Within r2SCAN on HSE06 geometries, W_Hf-V_O in ordered Hf0.5Zr0.5O2 (Pc) (polar orthorhombic phase, Hf and Zr in alternate (001) planes, charge -1, spin 1/2, on the O site with 1 Hf and 2 Zr at a mean 2.11 Å, about C1 symmetry, nucleus: O with 2 Zr at 2.10 to 2.17 Å, 1 Hf at 2.18 Å and 1 W at 2.28 Å, 2.28 Å from the atom with the most spin) (remark: this charge is never the stable one; the ground state is unsure; in a test radical the isotropic part was over 25% off the all-electron value) is found to have an isotropic part of the ¹⁷O hyperfine tensor of -6.48 MHz and an anisotropic ¹⁷O hyperfine coupling constant b (A∥ = a + 2b) of -3.08 MHz.

an O vacancy near the interface of monoclinic ZrO2(001) on amorphous SiO2 (3.5 Å into the monoclinic ZrO2 from interface 2, at a site bonded to 3 Zr, Fermi level at the VBM of monoclinic ZrO2, against O2 molecules) was studied in HISS (remark: one site in one model; a nearby site is lower; a lower state of another sort isn't counted; not checked against measurements), where its formation energy (q = +1) equals 1.91 eV.

Within r²SCAN, Mn_Si substitutional defect at the coincidence-site interface of B20-type CoSi(001) and Ti-terminated TiN(111) (1 solute per 1.15 nm², 6:15 surface unit cell match, twist angle 0°, TiN strain 1.5% and -2.4%) (remark: this method missed its lab check; an idealized interface, with no sites tried inside the TiN; r2SCAN probably overstates its magnetism; the host has moments that may be an artifact; the interface was relaxed in a higher electronic state; the conductor would break within itself first) is found to have a free-surface minus interface segregation energy per solute atom (Rice-Wang, negative = embrittling), with the solute on the CoSi fracture surface of 0.47 eV and a shift in the work of separation per unit interface area due to segregation, for cleavage leaving the solute on CoSi of 0.07 J m-2.

A Zn atom (bonded to 4 O; 3.08 Å from the defect) at an O vacancy holding one H (charge +1; as H on metal; the missing O was bonded to 1 In and 3 Zn; nearest metals In at 1.8 Å, Zn at 2.1 Å, Zn at 2.3 Å, Zn at 3.1 Å and Zn at 3.3 Å) in amorphous In-Zn-O with In:Zn = 1:1 was studied in HSE06 on r2SCAN geometries (remark: such values missed their lab check; a learned potential made the glass; includes a lasting rearrangement of the glass), where its nuclear quadrupole coupling constant C_Q of ⁶⁷Zn equals 50.5 MHz.

C_Si-Ti_Si in beta-silicon nitride (P63/m) (spin-1/2 center with charge +1 and roughly C1 symmetry) was studied in r2SCAN on HSE06 geometries, where its spin population summed over all C atoms equals 0.00 electrons, its spin population summed over all N atoms equals 0.99 electrons, its spin population summed over all Si atoms equals 0.01 electrons and its spin population summed over all Ti atoms equals 0.00 electrons.

Within RPBE ΔSCF on r2SCAN+rVV10 geometries, an N atom (bonded to 2 C and Si, and to Pd of the surface) of intact adsorbed SiMe3(NMe2) on bare Pd(111) (coverage 0.95 per nm²) (remark: its lab check passed, but had no case like this) is found to have a N 1s binding energy (referenced to the Fermi level, calibrated to one measured line) of 398.77 eV.

Cl_O-O_i in α-alumina (R-3c) (charge 0, spin 1/2, about C1 symmetry, nucleus: Al with 7 O at 1.86 to 2.17 Å, 1.86 Å from the atom with the most spin) was studied in DD-PBE0 on HSE06 geometries (remark: this charge is never the stable one), where its quadrupole coupling constant C_Q(²⁷Al) equals 1.53 MHz and its Voronoi spin population of the atom equals -0.009 electrons.

An O atom (bonded to 2 Ga and 1 Zn; 2.03 Å from the defect) at an O vacancy with one H 3.1 Å away (charge -1; as H on metal; the missing O was bonded to 2 Ga and 1 Zn; the metals nearest to the vacant site are In at 1.8 Å, Zn at 2.1 Å, Ga at 2.7 Å, In at 3.0 Å and Ga at 3.1 Å) in amorphous In-Ga-Zn-O (In:Ga:Zn = 1:1:2) was studied in HSE06 on r2SCAN geometries (remark: such values missed their lab check; a learned potential made the glass; it may ionize in a larger cell; metals trap two of the electrons, and in HSE06 such forms are almost never as stable as charge +1), where its ¹⁷O quadrupole coupling C_Q (eQV_zz/h) equals 4.17 MHz.

The band of the Si-O stretch of OH bonded to Ga and Si (one mode per cell) at the reacting site after the step O-H* + GaMe3 → O-GaMe2* + CH4 on Q³ α-cristobalite SiO2(101) surface (4.9 SiOH nm⁻²) (lateral cell size 1.6 nm²) was studied in rev-vdW-DF2 (remark: not checked against measurements; the product may have lower forms), where its infrared intensity per cell for polarization perpendicular to the surface equals 45 km/mol.

The reaction Sb (adatom) + Si (top layer) → Sb (top layer) + Si (adatom) (an adatom's exchange into the top layer) on bare Si(001)-(2×1) surface, biaxial strain +3.0% (2.51 nm² slab cell) was studied in r2SCAN+rVV10 (remark: not checked against measurements; a bare dimer is flat rather than buckled in some state; a structure isn't fully relaxed; its electronic state is in doubt; on this stretched face a flat dimer may be lower), where its net energy change on reaction, ΔE equals -0.25 eV.

Within RPBE//r2SCAN+rVV10, the reaction Ti(Me2amd)* + F* + H(Me2amd)(g) → Ti(Me2amd)2* + HF(g) (Me2amd = N,N'-dimethylacetamidinate) at a top Ti atom (originally bonded to 4 O and 2 F) on fluorinated anatase TiO2(101), with 10.3 F per nm² (1.16 nm² cell) (remark: not checked against measurements; a state may be metastable) is found to have a reaction energy of ligand uptake of 1.82 eV.

Within rev-vdW-DF2, Si3H8(ads) → SiH3SiH2SiH2(ads) + H(ads) on Me-amd-precovered (3.2 nm⁻²) Co/Si-terminated CoSi(100) (1.56 nm² cell, Me-amd: N,N'-dimethylacetamidinate) (remark: this method missed its lab check on clean surfaces' barriers; the layer has a lower arrangement that the search missed; the clean surface's cell may differ in width; the clean surface's value is doubtful) is found to have a ΔΔE_TS (covered − clean, each vs. gas phase) of 2.89 eV.

Within r²SCAN, the point defect K_Ta in tantalum nitride (P-62m) (most stable of the symmetry-inequivalent sites, chemical-potential limits from the pure elements or the onset of spontaneous vacancies, other compounds neglected) (remark: not checked against measurements; may not be converged with the cell's size) is found to have a solution energy of K under Ta-rich conditions, relative to bulk K of 5.27 eV and a solution energy of K under N-rich conditions, relative to bulk K of 2.57 eV.

the aqueous cleavage of the Hf-O bond of Hf(OH)2F-OHf(OH)3 (a cluster model of HfO2) by H3PO4 (3 further explicit waters, etchant at 1 mol/L, a path on which the metal first binds the new group) was studied in r2SCAN-D4/SMD//B3LYP-D4 (remark: this method missed its lab check; includes the metal's uptake of water; the metal may hold too few waters; forms with a further bridge, which can be much lower, were left out), where its ΔG‡(TS1) vs. separated reactants (Hf–O formation, 25 °C) equals -103.2 kJ mol⁻¹, its free energy of intermediate 1 (bond not yet cleaved, new ligand other than water bound to the metal) at 25 °C with respect to the separated reactants equals -155.1 kJ mol⁻¹, its Gibbs energy ΔG of transition state 2 (transfer of hydrogen) relative to the infinitely separated reactants at 25 °C equals -142.6 kJ mol⁻¹, its ΔG of the second intermediate vs. separated reactants (bond intact, new ligand other than H2O on the metal, 25 °C) equals -148.7 kJ mol⁻¹ and its G(TS3, Hf-O breaking) − ΣG(isolated reactants) at 25 °C equals -111.7 kJ mol⁻¹.

Within RPBE at r2SCAN's lattice, P_Si-V_Si in 3C-silicon carbide (polytype 3C, total charge Q = 0, local symmetry Cs) (remark: the ground state's spin is unsure) is found to have a length of the shortest P–C bond at the defect center of 1.760 angstrom.

Within optB86b-vdW on r2SCAN geometries, the point defect Os_Mo in molybdenum disilicide (I4/mmm) (Δμ_i ≤ 0 and vacancy E_f ≥ 0 as the only bounds on the rich limits, no limits from other compounds) (remark: not checked against measurements; may not be converged with the cell's size) is found to have a solution energy of Os under Mo-rich conditions, relative to bulk Os of 0.87 eV and a solution energy of Os under Si-rich conditions, relative to bulk Os of -0.51 eV.

the gas-phase reaction Ti(OH)3I + H2O → Ti(OH)4 + HI was studied in transition-state theory with Eckart tunneling on PBE0-D3(BJ)//ωB97X-D3(BJ) (remark: the same calculation in ωB97M-V missed its lab check on rates), where its log10 of the high-pressure-limit rate constant (cm³ molecule⁻¹ s⁻¹) at 100 °C equals -15.2, its log10 of the high-pressure-limit rate constant (cm³ molecule⁻¹ s⁻¹) at 200 °C equals -14.9, its log10 of the high-pressure-limit rate constant (cm³ molecule⁻¹ s⁻¹) at 300 °C equals -14.7 and its log10 of the high-pressure-limit rate constant (cm³ molecule⁻¹ s⁻¹) at 400 °C equals -14.5.

One Ar atom in amorphous MgSiO3 (at one cell's lowest site, centred 2.27 Å from the nearest atom of the undisturbed glass, closest contact Ar to O 2.66 Å, at rest) was studied in r2SCAN+rVV10 (remark: a learned potential made the glass), where its highest harmonic eigenfrequency of the guest with the glass immobilised equals 230 cm-1, its 2nd highest harmonic eigenfrequency of the guest with the glass immobilised equals 120 cm-1 and its 3rd highest harmonic eigenfrequency of the guest with the glass immobilised equals 80 cm-1.

Within RPBE//rev-vdW-DF2, Cl loss from SiH2Cl2* to give SiH2Cl* and Cl* on the Si-terminated (10-12) facet of TaSi2 already carrying 17.7 Ta adatoms per nm² (simulation cell of 1.53 nm² in the surface plane) (remark: the layer has a lower arrangement that the search missed; the surface itself rearranges; the clean surface's value is doubtful; further bonds break past the saddle) is found to have a ΔΔE_TS (covered − clean, each vs. gas phase) of -3.04 eV.

H2O* dissociation to OH* + H* on (CH3)3CN/Mo(110) with 2.9 (CH3)3CN species/nm² (simulation cell of 1.75 nm² in the surface plane) was studied in RPBE//rev-vdW-DF2 (remark: the clean surface's cell may differ in width), where its ΔΔE_TS (covered − clean, each vs. gas phase) equals 0.24 eV.

Al(C2H5)2F/NiAl(100) (Al-terminated) was studied in r2SCAN+rVV10//rev-vdW-DF2 (remark: the same calculation in rev-vdW-DF2 missed its lab check on binding energies; some starts fell apart, so it may be short-lived), where its free energy of adsorption with harmonic vibrational contributions at 200 °C and 10 Pa equals -1.00 eV, its free energy of adsorption with harmonic vibrational contributions at 300 °C and 10 Pa equals -0.71 eV and its free energy of adsorption with harmonic vibrational contributions at 400 °C and 10 Pa equals -0.43 eV.

Within GGA-PBEsol, the band of the symmetric C-H stretch of CH3 bonded to O (one mode per cell) at the reacting site before the step OMe* + H* → MeOH (earlier: MeOH dissociates at a bond to H) on bare Rh(111) (1.0 nm² cell) is found to have a d_avg of the bonds involved in the stretching mode of 1.104 angstrom.

Mn on Ge's site in diamond-cubic Ge (Fd-3m) (at the measured lattice, charge -2, spin 5/2, about Td symmetry, nucleus: Ge with 4 Ge at 2.43 to 2.46 Å, 3.99 Å from the atom with the most spin, mean of 12 alike) was studied in HSE (remark: the isotropic part lacks core polarization), where its isotropic hyperfine coupling A_iso of the ⁷³Ge nucleus equals -2.77 MHz and its uniaxial part (A∥ − A_iso)/2 of the Ge-73 hyperfine tensor equals -0.11 MHz.

The band of the bend of SiH bonded to Ge and two Si (2 modes per cell) at the reacting site after the step B2H6(g) → BH3* + BH3(g) (at two bonded surface atoms (bare Ge and bare Ge)) on otherwise H-covered Si(110) (1.3 nm² cell) was studied in GGA-PBEsol (remark: not checked against measurements; the product may have lower forms; rough, from few k-points), where its IR intensity per cell summed over both in-plane directions equals 580 km/mol.

Within r2SCAN-D4//ωB97X-D3(BJ), the reactant complex of the gas-phase abstraction Ir(Me-amd)(CO)2 + O → Ir(CH3NC(CH2)NCH3)(CO)2 + OH (triplet; Me-amd: N,N'-dimethylacetamidinate) (remark: not checked against measurements) is found to have a ΔH_298 with respect to the isolated reactants of -145.7 kJ mol⁻¹.

Within PBE0-D3(BJ) on r2SCAN+rVV10 geometries, the reaction P-O + H2S → P-SH + H-O of one molecule with one P-O bond in phosphosilicate glass (PSG) with P:Si = 1:8 (Si32P4O74 model) (at a representative 1.55 Å P–O bond, attacked P coordinated by 4 O, leaving O by 1 P and 1 Si, P–O–Si angle 152°) (remark: the glass is a bond-switching model; the highest of 2 saddles; a higher saddle may lie on the way) is found to have a computed HOMO–LUMO gap of the transition-state cell at Γ of 7.09 eV.

Within harmonic transition-state theory on r2SCAN+rVV10//rev-vdW-DF2, the reaction Zr(CH3CH(CH2)CH3)Cl3* → Zr(CH3C(CH2)CH3)Cl3* + H* on Al-terminated D023-ZrAl3(110) (remark: the same calculation in rev-vdW-DF2 missed its lab check on barriers; the barrier may be too low, as DFT didn't follow the whole path) is found to have a log₁₀ of the forward rate constant k_f (s⁻¹) at 200 °C of 9.1, a log₁₀ of the forward rate constant k_f (s⁻¹) at 300 °C of 9.8, a log₁₀ of the forward rate constant k_f (s⁻¹) at 400 °C of 10.3 and a log10 of the reverse rate coefficient in s⁻¹ per surface site at 300 °C, for unit coverages of the reacting species of 9.3.

Within GGA-PBEsol, the band of the C-H stretch of CH2 bonded to C and two Ru (the higher in wavenumber of 2 such; 2 modes per cell) at the reacting site after the step Et* → CH2=CH2* + H* (earlier: Et is adsorbed alone) on pristine Ru(0001) slab (lateral cell size 1.0 nm²) (remark: not checked against measurements; the product may have lower forms) is found to have an infrared intensity per cell for polarization perpendicular to the surface of 0.1 km/mol.

Within HSE, the point defect Hg_Ga in monoclinic gallium oxide (charge +1, spin 1, on the Ga site with 6 O at a mean 2.00 Å, about Cs symmetry, nucleus: O with 2 Ga at 1.83 Å and 1 Hg at 2.09 Å, 2.09 Å from the atom with the most spin) is found to have an isotropic part of the ¹⁷O hyperfine tensor of -33.6 MHz, an anisotropic ¹⁷O hyperfine coupling constant b (A∥ = a + 2b) of -14.3 MHz, an electric quadrupole interaction constant eQV_zz/h of O-17 of 8.60 MHz, an EFG asymmetry parameter η of 0.53, a Voronoi spin population of the atom of 0.165 electrons and a site-projected net spin of s character (PAW sphere) of 0.009 electrons.

Within r2SCAN + Landauer transport, Ta in fcc Cu (at the Σ7 (321)[-111] STGB) (on Cu sites, solute coverage 1.05 atoms/nm²) (remark: this method missed its lab check on pure metals' clean boundaries; may not be converged) is found to have an excess specific resistance relative to the clean boundary of 0.183 fΩ m², a specific resistance of 0.340 fΩ m², a mean electron reflectance of 28.0 % and a Landauer conductance per unit area of 0.8241 ×10¹⁵ S/m².

Al substituting for Ru at the Σ3 (111)[1-10] symmetric tilt grain boundary in RuAl with the CsCl structure (one antisite atom per 0.62 nm²) was studied in RPBE (remark: not checked against measurements), where its impurity segregation energy at the most favourable site with respect to a substitutional lattice site in bulk RuAl (negative = exothermic) equals -0.44 eV.

Vacancy-mediated migration of tin in tantalum carbide (Fm-3m) (substitutional on the C site, paired with V_C) was studied in PBEsol on r2SCAN geometries (remark: not checked against measurements; activation energies built on it missed their lab check), where its migration energy for three-dimensional diffusion equals 3.34 eV and its highest transition-state energy among the impurity hops, referenced to the ground-state impurity–vacancy complex equals 3.19 eV.